{"formula": "SrPtO3", "sg": "R-3", "case": "(11-20) surface, 5.5 Å film", "xc": "HSE06", "calculated direct band gap [eV]": 0.818}
{"formula": "tetragonal Nb4GaSb2 (101)", "sg": "I4/mcm", "case": "film 4.5 angstroms in thickness", "xc": "r2SCAN", "surface energy [J m-2]": 1.5}
{"formula": "SrAu2SiSe4", "sg": "I222", "xc": "r2SCAN", "V/N [A^3/atom]": 27}
{"formula": "kesterite copper zinc germanium sulfide", "case": "chromium replacing germanium, 1-in-4 replacement", "xc": "r2SCAN", "net spin magnetic moment per cell [Bohr magnetons]": 1.999, "highest spin magnetic moment among all atomic sites [Bohr magnetons]": 2.553}